DFT results

Zr(NMe2)4 adsorbed on bare TiN(100), molecularly adsorbed at 0.86 per nm² by r2SCAN+rVV10 → shortest interfacial N-Ti bond, adsorbate N to substrate Ti 2.28 Å, shortest interfacial Zr-N bond, adsorbate Zr to substrate N 2.34 Å, maximum change in Zr–N bond length upon adsorption 0.166 Å, maximum change in C–N bond length upon adsorption 0.023 Å, maximum change in C–H bond length upon adsorption 0.015 Å